wulfenite (lead molybdate) / HSEsol / calculated E_g^dir: 3.89 eV
erbium orthovanadate (space group I4₁/amd) / vdW-DF3-opt2 / formation energy per atom: -3.24 eV atom⁻¹